Relaxed structures from a DFT study of Fe on Hf's site in HfZrO4 (P-1)

They can include metastable forms and reference structures, such as a clean host or a free molecule. Learned potentials proposed many of the starting structures, and made any amorphous part.

A periodic cell (FeHf23O96Zr24, charge +2, atomic moments summing to 3.9 μB), relaxed in r2SCAN:
144
Lattice="4.2063 -10.4216 -5.2528 -4.2767 -10.3946 5.2606 -6.9153 -0.0147 -10.4522" pbc="T T T"
Zr -3.63 -10.677 -14.224
O -2.627 -8.994 -12.893
O -4.284 -11.246 -12.261
O -4.165 -6.088 -12.31
Zr -0.861 -10.212 -12
Hf -3.147 -12.798 -11.554
Hf -3.228 -7.612 -11.373
O -4.869 -13.873 -11.268
O -4.901 -8.69 -11.209
O -6.751 -16.838 -10.551
O -6.708 -11.703 -10.56
O -1.576 -11.694 -10.592
O -6.675 -6.503 -10.567
O -6.704 -1.319 -10.59
O -7.04 -19.536 -10.31
O -2.04 -9.138 -10.343
Fe -5.418 -18.583 -9.739
O -4.009 -17.447 -9.683
O -3.895 -12.175 -9.643
O -3.92 -6.946 -9.581
Hf -5.619 -13.245 -9.371
Hf -0.463 -8.033 -9.387
Hf -5.592 -2.822 -9.373
Hf -5.657 -8.06 -9.329
Zr -7.93 -15.828 -8.987
Zr -2.724 -15.843 -8.933
Zr -7.846 -10.666 -8.926
Zr -2.702 -10.647 -8.935
Zr -7.828 -5.424 -8.928
Zr -2.681 -5.399 -8.923
O -4.478 -14.807 -8.659
O -4.444 -9.559 -8.655
O 0.701 -9.529 -8.672
O -4.414 -4.323 -8.652
O -6.362 -18.087 -8.118
O -1.114 -11.786 -7.962
O -1.116 -6.566 -7.994
O -6.237 -1.324 -7.973
O -6.268 -11.824 -7.937
O -6.23 -6.564 -7.937
O -6.721 -14.377 -7.695
O -1.653 -14.287 -7.741
O -6.743 -9.069 -7.715
O -1.605 -9.062 -7.731
O -6.716 -3.832 -7.72
O 1.71 -11.308 -7.051
O -3.471 -16.525 -7.049
O -8.565 -11.31 -7
O -3.416 -11.294 -7.014
O -8.53 -6.083 -6.994
O -3.405 -6.061 -7.006
Zr -0.009 -10.185 -6.753
Zr -5.077 -15.308 -6.659
Zr -5.143 -10.208 -6.731
Zr -5.132 -4.961 -6.735
Hf -2.268 -18.017 -6.313
Hf -7.384 -12.828 -6.29
Hf -2.21 -12.782 -6.313
Hf -7.299 -7.569 -6.346
Hf -2.251 -7.599 -6.324
O -9.041 -8.694 -6.097
O -3.983 -19.097 -6.018
O -9.101 -13.906 -6.015
O -3.95 -13.845 -6.008
O -3.979 -8.666 -6.033
O 1.222 -8.714 -6.027
O -3.949 -3.452 -6.032
O -5.871 -16.859 -5.39
O -0.675 -6.498 -5.359
O -0.705 -16.901 -5.342
O -5.821 -11.684 -5.322
O -0.671 -11.689 -5.343
O -5.843 -6.475 -5.309
O -6.271 -14.299 -5.064
O -1.17 -14.339 -5.12
O -6.296 -9.122 -5.104
O -1.147 -9.133 -5.125
O -6.27 -3.925 -5.097
O -1.139 -3.934 -5.121
O 2.112 -6.944 -4.464
O -3.045 -17.332 -4.438
O -8.143 -12.163 -4.411
O 2.116 -12.165 -4.441
O -2.995 -12.14 -4.415
O -3 -6.951 -4.417
O -2.98 -1.735 -4.426
Hf 0.413 -8.034 -4.157
Hf -4.717 -13.188 -4.084
Hf 0.39 -13.241 -4.141
Hf -4.71 -8.031 -4.121
Hf -4.695 -2.818 -4.131
Zr -1.83 -15.842 -3.703
Zr -6.966 -10.619 -3.709
Zr -1.811 -10.626 -3.704
Zr -1.8 -5.44 -3.713
O -8.763 -9.587 -3.45
O -3.564 -14.735 -3.423
O 1.575 -14.743 -3.446
O -3.547 -9.534 -3.421
O 1.595 -9.533 -3.438
O -3.527 -4.328 -3.423
O -0.237 -16.979 -2.725
O -5.376 -11.752 -2.704
O -0.224 -11.768 -2.726
O -5.359 -6.563 -2.713
O -0.196 -6.566 -2.732
O -0.748 -19.475 -2.474
O -0.733 -14.261 -2.497
O -5.864 -14.25 -2.463
O -5.861 -9.054 -2.483
O -0.714 -9.055 -2.498
O -0.671 -3.864 -2.501
O -2.551 -16.507 -1.794
O -7.668 -11.27 -1.772
O -2.537 -11.279 -1.786
O -2.513 -6.081 -1.791
Zr -4.278 -15.399 -1.502
Zr 0.854 -15.387 -1.513
Zr -4.265 -10.179 -1.499
Zr 0.846 -10.2 -1.522
Zr -4.248 -4.991 -1.505
Zr 0.893 -5.003 -1.524
Hf -1.352 -17.985 -1.066
Hf -6.494 -12.793 -1.053
Hf -1.371 -12.797 -1.087
Hf -1.351 -7.596 -1.081
Hf -1.351 -2.419 -1.1
O -3.092 -13.875 -0.799
O -3.074 -8.658 -0.792
O -3.062 -3.473 -0.793
O -4.93 -11.683 -0.089
O -0.288 -14.298 0.125
O -5.392 -9.119 0.143
O -0.289 -9.139 0.128
O -0.233 -3.937 0.104
O -2.127 -12.154 0.818
O -2.086 -6.944 0.825
Hf -3.855 -13.212 1.086
Hf -3.813 -8.014 1.112
Zr -6.069 -10.615 1.544
O -2.684 -14.757 1.775
O -2.652 -9.539 1.817
O -4.474 -11.762 2.515
Zr -3.41 -10.255 3.693

A periodic cell (FeHf23O96Zr24, charge -3, atomic moments summing to 3.1 μB), relaxed in r2SCAN:
144
Lattice="4.2063 -10.4216 -5.2528 -4.2767 -10.3946 5.2606 -6.9153 -0.0147 -10.4522" pbc="T T T"
Zr -3.539 -10.581 -14.188
O -2.641 -9.154 -12.878
O -4.347 -11.322 -12.261
O -4.352 -6.14 -12.268
Zr -0.92 -10.147 -12.047
Hf -3.152 -12.791 -11.558
Hf -3.109 -7.614 -11.572
O -4.867 -13.883 -11.25
O -4.867 -8.678 -11.247
O -6.802 -16.821 -10.6
O -6.718 -11.677 -10.558
O -1.58 -11.693 -10.581
O -6.704 -6.491 -10.561
O -6.647 -1.306 -10.562
O -2.025 -9.119 -10.325
O -3.87 -17.327 -9.67
O -3.903 -12.142 -9.652
O -3.887 -6.947 -9.65
Hf -5.623 -13.227 -9.353
Hf -5.607 -8.024 -9.358
Hf -0.46 -8.029 -9.375
Hf -5.59 -2.822 -9.36
Fe -5.653 -18.452 -9.348
Zr -2.749 -15.874 -8.956
Zr -2.696 -10.631 -8.953
Zr -7.811 -15.896 -8.915
Zr -7.845 -10.626 -8.912
Zr -7.826 -5.434 -8.918
Zr -2.688 -5.443 -8.94
O 0.7 -9.551 -8.675
O -4.425 -9.528 -8.653
O -4.423 -4.349 -8.655
O -4.458 -14.725 -8.642
O -1.117 -11.759 -7.969
O -1.098 -6.569 -7.953
O -6.243 -11.756 -7.949
O -6.244 -6.562 -7.948
O -6.217 -1.381 -7.944
O -6.298 -16.907 -7.848
O -6.768 -14.235 -7.705
O -1.611 -14.236 -7.721
O -6.732 -9.059 -7.715
O -1.604 -9.053 -7.721
O -6.731 -3.856 -7.712
O -3.431 -16.47 -7
O -8.561 -11.297 -7.005
O -3.421 -11.279 -7.022
O 1.708 -11.285 -7.04
O -8.551 -6.064 -7.013
O -3.404 -6.086 -7.018
Zr -0.02 -10.182 -6.75
Zr -5.199 -15.416 -6.742
Zr -5.166 -10.182 -6.733
Zr -5.151 -4.991 -6.732
Hf -2.28 -17.994 -6.316
Hf -7.395 -12.791 -6.294
Hf -2.269 -12.797 -6.313
Hf -2.24 -7.596 -6.309
Hf -7.435 -7.594 -6.249
O -9.092 -8.687 -6.1
O 1.129 -8.642 -6.068
O -3.971 -19.069 -5.996
O -9.108 -13.888 -6
O -3.981 -13.861 -6.021
O -3.952 -8.675 -6.023
O -3.94 -3.474 -6.027
O -5.82 -16.895 -5.284
O -0.705 -16.887 -5.348
O -5.822 -11.691 -5.337
O -0.691 -11.684 -5.344
O -5.748 -6.482 -5.336
O -0.685 -6.477 -5.344
O -6.302 -14.343 -5.091
O -1.162 -14.326 -5.107
O -6.276 -9.129 -5.099
O -1.166 -9.132 -5.107
O -6.269 -3.923 -5.1
O -1.124 -3.929 -5.109
O -3.015 -17.346 -4.403
O -8.132 -12.184 -4.386
O -3.013 -12.143 -4.407
O 2.132 -12.139 -4.442
O -2.989 -6.949 -4.404
O 2.102 -6.94 -4.446
O -2.97 -1.751 -4.406
Hf 0.42 -8.023 -4.151
Hf -4.743 -13.215 -4.13
Hf 0.427 -13.21 -4.147
Hf -4.727 -8.012 -4.13
Hf -4.708 -2.806 -4.136
Zr -1.826 -15.831 -3.694
Zr -6.996 -10.606 -3.663
Zr -1.816 -10.629 -3.697
Zr -1.801 -5.423 -3.702
O -3.564 -14.724 -3.419
O 1.566 -14.734 -3.449
O -8.676 -9.598 -3.387
O -3.55 -9.533 -3.424
O 1.562 -9.537 -3.447
O -3.531 -4.325 -3.426
O -0.245 -16.964 -2.744
O -5.343 -11.769 -2.698
O -0.236 -11.766 -2.728
O -0.231 -6.565 -2.731
O -5.337 -6.549 -2.709
O -0.763 -19.445 -2.537
O -5.87 -14.253 -2.469
O -0.738 -14.248 -2.485
O -0.735 -9.051 -2.489
O -5.847 -9.032 -2.476
O -0.705 -3.849 -2.492
O -2.562 -16.474 -1.793
O -2.535 -11.272 -1.776
O -2.523 -6.064 -1.779
O -7.649 -11.279 -1.734
Zr -4.273 -15.383 -1.497
Zr 0.836 -15.385 -1.497
Zr -4.28 -10.181 -1.507
Zr 0.882 -10.175 -1.525
Zr -4.259 -4.961 -1.503
Zr 0.893 -4.984 -1.531
Hf -1.353 -18.003 -1.053
Hf -6.497 -12.783 -1.055
Hf -1.359 -12.788 -1.066
Hf -1.355 -7.587 -1.078
Hf -1.32 -2.367 -1.069
O -3.086 -13.858 -0.787
O -3.081 -8.651 -0.805
O -3.05 -3.446 -0.799
O -4.924 -11.678 -0.081
O -0.452 -19.569 0.021
O -0.278 -14.29 0.14
O -5.393 -9.121 0.128
O -0.273 -9.112 0.125
O -0.244 -3.921 0.121
O -2.119 -12.139 0.826
O -2.106 -6.938 0.821
Hf -3.828 -13.223 1.125
Hf -3.83 -8.014 1.107
Zr -6.046 -10.619 1.552
O -2.664 -14.73 1.821
O -2.672 -9.541 1.782
O -4.479 -11.76 2.529
Zr -3.382 -10.13 3.768

A periodic cell (FeHf23O96Zr24, charge -1, atomic moments summing to 4.8 μB), relaxed in r2SCAN:
144
Lattice="4.2063 -10.4216 -5.2528 -4.2767 -10.3946 5.2606 -6.9153 -0.0147 -10.4522" pbc="T T T"
Zr -3.564 -10.608 -14.178
O -2.577 -9.154 -12.883
O -4.338 -11.319 -12.258
O -4.301 -6.112 -12.263
Zr -0.938 -10.181 -12.003
Hf -3.158 -12.81 -11.556
Hf -3.121 -7.631 -11.573
O -4.872 -13.891 -11.256
O -4.869 -8.683 -11.259
O -6.755 -16.865 -10.581
O -6.717 -11.698 -10.558
O -1.589 -11.7 -10.582
O -6.698 -6.497 -10.568
O -6.669 -1.293 -10.562
O -2.033 -9.14 -10.325
O -3.913 -17.363 -9.658
O -3.903 -12.159 -9.648
O -3.884 -6.961 -9.65
Fe -5.527 -18.43 -9.402
Hf -5.625 -13.236 -9.359
Hf -5.604 -8.031 -9.366
Hf -0.467 -8.037 -9.376
Hf -5.593 -2.828 -9.362
Zr -7.82 -15.887 -8.928
Zr -2.735 -15.857 -8.944
Zr -7.846 -10.637 -8.916
Zr -2.705 -10.644 -8.937
Zr -7.825 -5.435 -8.928
Zr -2.693 -5.447 -8.947
O -4.458 -14.75 -8.656
O 0.699 -9.552 -8.672
O -4.437 -9.546 -8.655
O -4.422 -4.343 -8.66
O -6.271 -17.025 -7.951
O -1.124 -11.78 -7.965
O -6.238 -6.565 -7.953
O -1.107 -6.573 -7.965
O -6.257 -11.775 -7.945
O -6.218 -1.379 -7.947
O -6.757 -14.271 -7.709
O -1.628 -14.264 -7.729
O -6.74 -9.062 -7.711
O -1.607 -9.063 -7.72
O -6.729 -3.86 -7.714
O -3.44 -16.493 -7.019
O -8.557 -11.289 -6.995
O -3.43 -11.292 -7.015
O 1.704 -11.3 -7.043
O -8.541 -6.077 -7.011
O -3.412 -6.089 -7.02
Zr -0.022 -10.194 -6.75
Zr -5.187 -15.422 -6.744
Zr -5.162 -10.193 -6.734
Zr -5.144 -4.988 -6.738
Hf -2.282 -18.008 -6.313
Hf -7.393 -12.804 -6.297
Hf -2.267 -12.811 -6.312
Hf -7.388 -7.594 -6.293
Hf -2.243 -7.601 -6.313
O -3.994 -19.081 -6.012
O -9.111 -13.877 -6.006
O -3.988 -13.885 -6.028
O -9.085 -8.667 -6.02
O -3.964 -8.675 -6.027
O 1.167 -8.682 -6.045
O -3.948 -3.468 -6.033
O -5.836 -16.9 -5.319
O -0.708 -16.898 -5.348
O -5.831 -11.689 -5.328
O -0.694 -11.695 -5.344
O -5.8 -6.486 -5.33
O -0.677 -6.488 -5.349
O -6.308 -14.344 -5.095
O -1.167 -14.338 -5.114
O -6.283 -9.131 -5.095
O -1.158 -9.138 -5.111
O -6.268 -3.929 -5.1
O -1.135 -3.932 -5.117
O -3.026 -17.354 -4.411
O -8.148 -12.153 -4.395
O -3.019 -12.155 -4.413
O 2.128 -12.147 -4.437
O -2.995 -6.949 -4.414
O 2.122 -6.949 -4.438
O -2.98 -1.743 -4.423
Hf -4.743 -13.227 -4.129
Hf 0.415 -13.224 -4.147
Hf -4.718 -8.021 -4.127
Hf 0.419 -8.03 -4.149
Hf -4.703 -2.815 -4.133
Zr -1.831 -15.839 -3.699
Zr -6.986 -10.612 -3.686
Zr -1.819 -10.637 -3.703
Zr -1.8 -5.429 -3.707
O -3.565 -14.737 -3.42
O 1.569 -14.744 -3.447
O -8.715 -9.505 -3.405
O -3.55 -9.536 -3.423
O 1.576 -9.542 -3.441
O -3.531 -4.329 -3.425
O -0.246 -16.974 -2.738
O -5.376 -11.759 -2.715
O -0.238 -11.77 -2.731
O -5.345 -6.561 -2.714
O -0.22 -6.567 -2.733
O -0.753 -19.464 -2.495
O -5.871 -14.252 -2.473
O -0.735 -14.256 -2.491
O -0.727 -9.057 -2.493
O -5.855 -9.046 -2.476
O -0.698 -3.853 -2.498
O -2.553 -16.487 -1.783
O -7.68 -11.274 -1.774
O -2.543 -11.285 -1.784
O -2.522 -6.077 -1.786
Zr -4.279 -15.387 -1.499
Zr 0.844 -15.395 -1.511
Zr -4.274 -10.186 -1.504
Zr 0.869 -10.19 -1.521
Zr -4.253 -4.976 -1.502
Zr 0.897 -4.987 -1.534
Hf -1.355 -18.006 -1.051
Hf -6.506 -12.784 -1.065
Hf -1.366 -12.797 -1.075
Hf -1.353 -7.594 -1.082
Hf -1.328 -2.383 -1.076
O -3.09 -13.866 -0.789
O -3.076 -8.667 -0.796
O -3.053 -3.458 -0.798
O -4.932 -11.682 -0.092
O -0.294 -19.524 0.121
O -0.277 -14.315 0.128
O -5.394 -9.126 0.14
O -0.268 -9.124 0.125
O -0.24 -3.922 0.117
O -2.123 -12.141 0.824
O -2.104 -6.941 0.817
Hf -3.835 -13.225 1.118
Hf -3.825 -8.015 1.109
Zr -6.052 -10.626 1.555
O -2.664 -14.735 1.815
O -2.656 -9.521 1.819
O -4.473 -11.758 2.53
Zr -3.375 -10.151 3.767

A periodic cell (FeHf23O96Zr24, charge +1, atomic moments summing to 2.9 μB), relaxed in r2SCAN with forces of up to 0.11 eV/Å left:
144
Lattice="4.2063 -10.4216 -5.2528 -4.2767 -10.3946 5.2606 -6.9153 -0.0147 -10.4522" pbc="T T T"
Zr -3.577 -10.625 -14.146
O -2.691 -9.311 -12.733
O -4.398 -11.395 -12.293
O -4.226 -6.122 -12.293
Zr -0.992 -10.177 -11.968
Hf -3.166 -12.82 -11.566
Hf -3.143 -7.695 -11.571
O -4.858 -13.925 -11.25
O -4.893 -8.702 -11.248
O -6.633 -16.947 -10.587
O -6.724 -11.729 -10.57
O -1.609 -11.688 -10.586
O -6.687 -6.502 -10.584
O -6.701 -1.269 -10.571
O -2.023 -9.13 -10.284
O -7.076 -19.455 -10.229
O -4.01 -17.365 -9.704
O -3.917 -12.17 -9.657
O -3.89 -6.972 -9.666
Fe -5.504 -18.345 -9.602
Hf -5.633 -13.255 -9.378
Hf -5.609 -8.043 -9.38
Hf -0.462 -8.031 -9.38
Hf -5.598 -2.826 -9.38
Zr -2.705 -5.45 -8.976
Zr -7.814 -5.431 -8.955
Zr -7.812 -15.916 -8.946
Zr -2.709 -15.811 -8.924
Zr -7.851 -10.654 -8.936
Zr -2.716 -10.653 -8.933
O -4.455 -14.771 -8.664
O -4.448 -9.556 -8.654
O 0.709 -9.527 -8.665
O -4.414 -4.32 -8.67
O -6.247 -17.278 -8.12
O -1.129 -11.791 -7.968
O -6.22 -6.567 -7.965
O -1.122 -6.565 -7.995
O -6.222 -1.395 -7.957
O -6.276 -11.803 -7.95
O -6.739 -14.331 -7.719
O -1.646 -14.284 -7.745
O -6.75 -9.065 -7.722
O -1.605 -9.068 -7.711
O -6.727 -3.867 -7.726
O -3.447 -16.518 -7.057
O 1.691 -11.323 -7.075
O -8.563 -11.274 -6.999
O -3.44 -11.305 -7.019
O -8.529 -6.095 -7.04
O -3.422 -6.086 -7.039
Zr -0.02 -10.197 -6.756
Zr -5.136 -4.972 -6.754
Zr -5.149 -15.402 -6.73
Zr -5.159 -10.199 -6.744
Hf -7.325 -7.579 -6.36
Hf -2.285 -18.019 -6.316
Hf -7.391 -12.816 -6.313
Hf -2.255 -12.809 -6.312
Hf -2.252 -7.601 -6.327
O -3.957 -3.445 -6.056
O -4.002 -19.098 -6.026
O -9.1 -13.883 -6.021
O -3.981 -13.902 -6.026
O -3.986 -8.67 -6.031
O 1.211 -8.717 -6.031
O -9.106 -8.609 -6.002
O -5.858 -16.898 -5.388
O -0.704 -16.901 -5.352
O -0.698 -11.694 -5.354
O -0.681 -6.494 -5.368
O -5.839 -11.68 -5.328
O -5.863 -6.476 -5.322
O -6.306 -14.325 -5.098
O -1.168 -14.338 -5.13
O -6.317 -9.112 -5.105
O -1.147 -9.132 -5.117
O -6.255 -3.918 -5.104
O -1.153 -3.924 -5.135
O 2.116 -12.142 -4.459
O 2.141 -6.942 -4.48
O -3.003 -1.702 -4.473
O -3.037 -17.335 -4.44
O -3.026 -12.152 -4.429
O -8.186 -12.086 -4.438
O -3.01 -6.938 -4.433
Hf 0.412 -13.219 -4.159
Hf 0.42 -8.035 -4.156
Hf -4.741 -13.228 -4.123
Hf -4.718 -8.019 -4.127
Hf -4.692 -2.808 -4.145
Zr -1.828 -15.837 -3.712
Zr -6.962 -10.614 -3.722
Zr -1.825 -10.636 -3.713
Zr -1.796 -5.428 -3.721
O 1.582 -14.738 -3.458
O -8.877 -9.284 -3.493
O -3.564 -14.734 -3.423
O -3.558 -9.53 -3.426
O 1.588 -9.528 -3.432
O -3.527 -4.315 -3.434
O -0.204 -6.57 -2.75
O -0.247 -16.981 -2.737
O -0.256 -11.771 -2.744
O -5.403 -11.738 -2.742
O -5.346 -6.559 -2.722
O -0.748 -19.483 -2.452
O -0.728 -14.262 -2.509
O -5.872 -14.237 -2.485
O -0.729 -9.063 -2.505
O -5.875 -9.05 -2.49
O -0.678 -3.862 -2.511
O -7.73 -11.238 -1.867
O -2.557 -16.5 -1.797
O -2.557 -11.296 -1.796
O -2.517 -6.086 -1.805
Zr 0.871 -15.389 -1.552
Zr 0.918 -5 -1.556
Zr -4.294 -15.384 -1.509
Zr -4.27 -10.179 -1.504
Zr 0.849 -10.211 -1.533
Zr -4.24 -4.987 -1.508
Hf -1.374 -17.999 -1.078
Hf -6.527 -12.757 -1.096
Hf -1.377 -12.809 -1.093
Hf -1.348 -7.598 -1.095
Hf -1.339 -2.391 -1.087
O -3.092 -13.881 -0.795
O -3.07 -8.674 -0.791
O -3.052 -3.47 -0.806
O -4.944 -11.683 -0.111
O -0.277 -14.376 0.1
O -5.389 -9.119 0.149
O -0.281 -9.142 0.117
O -0.228 -3.921 0.096
O -2.135 -12.146 0.813
O -2.099 -6.936 0.801
Hf -3.84 -13.242 1.101
Hf -3.813 -8.012 1.107
Zr -6.056 -10.624 1.546
O -2.643 -14.754 1.798
O -2.64 -9.503 1.853
O -4.464 -11.757 2.521
Zr -3.388 -10.194 3.755

A periodic cell (FeHf23O96Zr24, charge +3, atomic moments summing to 4.7 μB), relaxed in r2SCAN:
144
Lattice="4.2063 -10.4216 -5.2528 -4.2767 -10.3946 5.2606 -6.9153 -0.0147 -10.4522" pbc="T T T"
Zr -3.649 -10.678 -14.22
O -2.603 -9.01 -12.892
O -4.278 -11.247 -12.261
O -4.171 -6.094 -12.31
Zr -0.886 -10.255 -11.943
Hf -3.167 -12.807 -11.544
Hf -3.234 -7.619 -11.378
O -4.879 -13.874 -11.271
O -4.9 -8.699 -11.208
O -6.711 -11.711 -10.558
O -1.584 -11.703 -10.579
O -6.676 -6.504 -10.562
O -6.716 -1.317 -10.59
O -6.739 -16.867 -10.543
O -7.063 -19.538 -10.316
O -2.041 -9.15 -10.337
Fe -5.532 -18.48 -9.836
O -4.05 -17.492 -9.662
O -3.902 -12.189 -9.634
O -3.927 -6.944 -9.59
Hf -5.63 -13.253 -9.371
Hf -0.477 -8.03 -9.389
Hf -5.606 -2.812 -9.374
Hf -5.663 -8.06 -9.331
Zr -7.951 -15.826 -8.978
Zr -2.713 -15.829 -8.918
Zr -7.854 -10.672 -8.931
Zr -2.714 -10.654 -8.922
Zr -7.835 -5.428 -8.924
Zr -2.69 -5.397 -8.926
O -4.492 -14.834 -8.674
O -4.449 -9.563 -8.653
O 0.685 -9.531 -8.686
O -4.409 -4.291 -8.645
O -6.362 -18.106 -8.118
O -1.123 -11.801 -7.955
O -1.128 -6.573 -7.998
O -6.21 -1.285 -7.977
O -6.276 -11.831 -7.932
O -6.238 -6.566 -7.929
O -6.73 -14.377 -7.697
O -1.664 -14.307 -7.745
O -6.749 -9.069 -7.718
O -1.613 -9.068 -7.728
O -6.721 -3.811 -7.725
O -3.481 -16.537 -7.058
O 1.7 -11.311 -7.058
O -8.576 -11.313 -7.009
O -3.423 -11.299 -7.007
O -8.531 -6.084 -6.971
O -3.417 -6.062 -7.01
Zr -0.021 -10.191 -6.754
Zr -5.09 -15.319 -6.667
Zr -5.143 -10.207 -6.735
Zr -5.139 -4.959 -6.736
Hf -2.269 -18.022 -6.317
Hf -7.388 -12.823 -6.297
Hf -2.213 -12.792 -6.31
Hf -7.303 -7.584 -6.349
Hf -2.258 -7.6 -6.326
O -3.997 -19.11 -6.06
O -9.073 -8.681 -6.128
O -9.096 -13.902 -5.999
O -3.954 -13.864 -6.015
O -3.991 -8.661 -6.035
O 1.209 -8.722 -6.029
O -3.951 -3.459 -6.025
O -5.878 -16.862 -5.395
O -0.683 -6.501 -5.359
O -0.711 -16.906 -5.339
O -5.812 -11.694 -5.314
O -0.676 -11.693 -5.341
O -5.872 -6.479 -5.294
O -6.282 -14.291 -5.066
O -1.175 -14.343 -5.124
O -6.304 -9.131 -5.105
O -1.154 -9.133 -5.123
O -6.271 -3.926 -5.1
O -1.148 -3.933 -5.117
O -3.057 -17.342 -4.453
O 2.109 -6.947 -4.471
O -2.995 -12.151 -4.416
O 2.11 -12.168 -4.436
O -8.179 -12.071 -4.418
O -3.006 -6.95 -4.418
O -2.995 -1.726 -4.436
Hf 0.403 -8.033 -4.153
Hf -4.704 -13.216 -4.088
Hf 0.382 -13.244 -4.138
Hf -4.708 -8.028 -4.121
Hf -4.692 -2.828 -4.126
Zr -1.833 -15.85 -3.71
Zr -6.869 -10.652 -3.709
Zr -1.816 -10.628 -3.705
Zr -1.801 -5.442 -3.71
O -8.752 -9.542 -3.478
O -3.567 -14.752 -3.425
O 1.571 -14.748 -3.44
O -3.56 -9.543 -3.421
O 1.591 -9.53 -3.435
O -3.528 -4.329 -3.414
O -0.244 -16.98 -2.721
O -5.36 -11.77 -2.703
O -0.229 -11.771 -2.724
O -5.359 -6.574 -2.704
O -0.195 -6.564 -2.729
O -0.759 -19.474 -2.482
O -5.866 -14.257 -2.463
O -0.742 -14.267 -2.503
O -5.877 -9.069 -2.49
O -0.72 -9.058 -2.496
O -0.671 -3.862 -2.495
O -2.565 -16.517 -1.805
O -7.674 -11.275 -1.795
O -2.536 -11.279 -1.782
O -2.512 -6.082 -1.787
Zr -4.287 -15.402 -1.499
Zr 0.845 -15.39 -1.52
Zr -4.254 -10.178 -1.488
Zr 0.837 -10.206 -1.521
Zr -4.243 -4.999 -1.499
Zr 0.884 -5 -1.515
Hf -1.384 -17.992 -1.082
Hf -1.377 -12.805 -1.088
Hf -1.35 -7.597 -1.08
Hf -1.362 -2.418 -1.099
Hf -6.5 -12.802 -1.048
O -3.099 -13.881 -0.801
O -3.078 -8.653 -0.794
O -3.065 -3.477 -0.786
O -4.936 -11.685 -0.09
O -0.294 -14.318 0.118
O -5.396 -9.118 0.138
O -0.292 -9.145 0.125
O -0.234 -3.938 0.11
O -2.129 -12.163 0.816
O -2.086 -6.948 0.833
Hf -3.863 -13.21 1.085
Hf -3.816 -8.013 1.111
Zr -6.079 -10.611 1.538
O -2.69 -14.757 1.78
O -2.666 -9.552 1.803
O -4.484 -11.76 2.511
Zr -3.423 -10.267 3.676

A periodic cell (FeHf11O48Zr12, charge -3, atomic moments summing to 3.1 μB), relaxed in r2SCAN with forces of up to 0.19 eV/Å left:
72
Lattice="-6.0065 5.1987 -5.2178 -6.0416 -5.2094 -5.2139 -3.3502 0.0228 10.493" pbc="T T T"
O -8.525 -0.891 -6.97
Zr -10.254 0.254 -6.706
Hf -7.321 -2.399 -6.274
Hf -7.322 2.835 -6.263
O -9.038 1.753 -5.97
O -10.938 -1.269 -5.298
O -6.349 -3.94 -5.151
O -6.252 1.31 -5.069
O -11.348 1.298 -5.016
O -8.127 -1.75 -4.373
O -8.068 3.493 -4.369
Hf -9.825 -2.825 -4.124
Hf -9.77 2.393 -4.071
Zr -6.857 -0.289 -3.669
Zr -12.056 -0.212 -3.666
O -8.607 0.875 -3.379
O -10.464 -1.364 -2.695
O -5.304 3.843 -2.695
O -5.406 -1.28 -2.562
O -5.826 1.383 -2.467
O -10.928 1.344 -2.446
O -5.955 -3.967 -2.301
O -2.497 -0.869 -1.779
O -7.704 -0.919 -1.747
O -12.723 -0.805 -1.71
O -7.639 4.311 -1.745
Zr -9.363 0.22 -1.476
Zr -4.259 0.181 -1.511
Zr -14.492 0.279 -1.453
Hf -6.444 -2.394 -1.062
Hf -6.454 2.826 -1.058
O -8.234 -3.418 -0.782
O -8.167 1.742 -0.77
O -3.066 1.761 -0.807
O -10.04 -1.277 -0.068
O -4.87 -1.279 -0.033
O -5.372 1.266 0.136
O -10.482 1.291 0.161
O -12.331 -1.776 0.885
O -7.198 -1.768 0.888
O -7.16 3.398 0.885
Hf -8.944 -2.825 1.147
Hf -8.934 2.399 1.131
Zr -0.824 -0.136 1.54
Zr -11.196 -0.209 1.592
Zr -6.025 -0.21 1.563
O -7.853 -4.463 1.674
O -7.788 0.848 1.801
O -2.633 0.871 1.812
O -12.893 0.81 1.931
O -4.438 -1.355 2.545
O -9.57 -1.332 2.533
O -9.556 3.847 2.568
O -10.11 -3.818 2.738
O -4.928 1.378 2.746
O -10.064 1.38 2.8
O -6.662 -0.701 3.521
Zr -3.336 0.236 3.749
Zr -8.49 0.239 3.776
O -7.452 -3.18 3.879
Hf -5.639 -2.369 4.176
Hf -5.558 2.831 4.178
O -7.318 1.822 4.432
O -9.222 -1.159 5.12
O -3.932 -1.253 5.154
O -9.099 3.945 5.199
O -4.506 1.286 5.358
Fe -7.719 -3.186 5.915
O -6.269 -1.751 6.027
Hf -8.043 2.419 6.379
Zr -5.158 -0.25 6.764
O -6.903 0.852 7.037
